Calculated properties

WMo3S2Te6 (Cm), neutral Te vacancy (site 5 of 6), 24-atom cell, from the pure elements | LDA (remark: doubtful: it includes the strain energy of another functional's geometry) | formation energy 3.16 eV
IrCo3Ag3Cu (P-4m2), neutral Cu-on-Ir antisite, 32-atom cell, from the pure elements | PBEsol | formation energy -0.79 eV
Ba2Pt8As (No. 8), neutral missing platinum atom (next to 1 As and 7 Pt), 33-atom supercell, elemental reference states | r²SCAN | formation energy 1.73 eV
RhTaO4 (No. 13), neutral copper interstitial, 48-atom supercell, elemental reference states | HSE06 (remark: doubtful: it includes the strain energy of another functional's geometry) | formation energy 3.86 eV
Nb3W4 (No. 146), neutral tungsten-on-niobium antisite, 35-atom cell, Nb-rich growth conditions | PET-OMat-S (machine-learned potential) | formation energy -0.03 eV
Ca2Rh3Al (No. 166), neutral rhodium-on-aluminum antisite, 24-atom supercell, elemental reference states | HSE06 (remark: doubtful: it includes the strain energy of another functional's geometry) | formation energy 1.71 eV
SrBPO5 (No. 152), neutral missing oxygen atom (next to 2 B), 24-atom supercell, elemental reference states | mBEEF (remark: doubtful: it includes the strain energy of another functional's geometry) | formation energy 6.63 eV
MnRu2As (P4/mmm), neutral As-on-Mn antisite, 32-atom cell, from the pure elements | r²SCAN | formation energy 0.94 eV
SrCaSiO4 (No. 11), neutral missing silicon atom, 28-atom supercell, elemental reference states | r²SCAN | formation energy 12.04 eV
Pt2S2SeTe (No. 8), neutral missing selenium atom (site 1 of 2), 36-atom supercell, elemental reference states | MS-PBEl (remark: doubtful: it includes the strain energy of another functional's geometry) | formation energy 1.60 eV
HfV2WO10 (No. 75), neutral missing oxygen atom (next to 1 V), 28-atom supercell, elemental reference states | vdW-DF-cx (remark: doubtful: it includes the strain energy of another functional's geometry) | formation energy 4.04 eV
Ag3BrI2 (No. 8), neutral oxygen interstitial, 30-atom supercell, elemental reference states | r²SCAN | formation energy 0.95 eV
TiCuAl (No. 187), neutral aluminum-on-copper antisite, 36-atom supercell, elemental reference states | r²SCAN | formation energy -0.47 eV
Pd2Te2SeS (No. 4), neutral missing sulfur atom, 24-atom supercell, elemental reference states | rev-vdW-DF2 (remark: doubtful: it includes the strain energy of another functional's geometry) | formation energy 1.80 eV
PtGeTe (No. 29), neutral platinum-on-germanium antisite, 24-atom supercell, elemental reference states | AM05 (remark: doubtful: it includes the strain energy of another functional's geometry) | formation energy 2.35 eV
LaCu2F8 (No. 97), neutral missing copper atom, 33-atom supercell, elemental reference states | LDA (remark: doubtful: it includes the strain energy of another functional's geometry) | formation energy 6.42 eV
Cu2ZrSSeTe (No. 2), neutral selenium-on-copper antisite (next to 1 Cu, 2 S, 2 Se and 2 Zr), 24-atom supercell, elemental reference states | r²SCAN | formation energy 1.94 eV
ordered In0.625Ga0.375Te (No. 139), neutral indium-on-tellurium antisite (next to 1 Ga and 5 In), 32-atom supercell, elemental reference states | OFR2 (remark: doubtful: it includes the strain energy of another functional's geometry) | formation energy 0.94 eV
Ca3PtGa3Sn2 (No. 157), neutral tin-on-gallium antisite, 27-atom supercell, elemental reference states | HSE06 (remark: doubtful: it includes the strain energy of another functional's geometry) | formation energy -0.07 eV
Mg3Cd2HgS6 (No. 8), neutral missing cadmium atom (site 2 of 2), 36-atom supercell, elemental reference states | MACE-MPA-0 (machine-learned potential) | formation energy 3.04 eV
Ta3Mo (No. 129), neutral missing molybdenum atom, 32-atom cell, Ta-rich growth conditions | r2SCAN+SOC | formation energy 2.67 eV
PdAu5In2 (No. 55), neutral missing gold atom (site 2 of 3), 32-atom supercell, elemental reference states | PBEsol | formation energy 0.32 eV
W3Se2Te4 (No. 187), neutral missing tellurium atom (site 1 of 2), 36-atom supercell, elemental reference states | r2SCAN+rVV10 | formation energy 2.51 eV
Sr2Pt4CuAl3 (No. 115), neutral aluminum-on-platinum antisite (site 2 of 3), 30-atom supercell, elemental reference states | LDA (remark: doubtful: it includes the strain energy of another functional's geometry) | formation energy 1.49 eV
BaAl4Se7 (No. 7), neutral missing aluminum atom (site 1 of 4), 24-atom supercell, elemental reference states | r²SCAN | formation energy 4.09 eV
Li2CrO2F (No. 164), neutral missing fluorine atom, 24-atom supercell, elemental reference states | WC (remark: not the ground state; doubtful: it includes the strain energy of another functional's geometry) | formation energy 6.74 eV
Ga8P2As3Sb3 (P3m1), neutral Sb interstitial, 48-atom cell, from the pure elements | r²SCAN (remark: doubtful: the cell, or its vacuum, may be too small for this result) | formation energy 3.83 eV
BaLaFeBiO6 (No. 8), neutral missing oxygen atom (site 2 of 4), 30-atom supercell, elemental reference states | r²SCAN | formation energy 1.81 eV
ordered Sn0.6Ge0.2Si0.2 (No. 8), neutral germanium-on-tin antisite (site 5 of 6), 30-atom supercell, elemental reference states | LDA (remark: doubtful: it includes the strain energy of another functional's geometry) | formation energy 0.14 eV
Ti2Ta2Co (No. 139), neutral titanium-on-tantalum antisite, 25-atom supercell, elemental reference states | PBEsol | formation energy -0.04 eV
NaHCN2 (No. 57), neutral missing nitrogen atom (3-fold site), 40-atom supercell, elemental reference states | HSE06 | formation energy 2.83 eV
V2IrCoSi2 (No. 6), neutral missing vanadium atom (site 1 of 8), 48-atom supercell, elemental reference states | PBEsol | formation energy 4.40 eV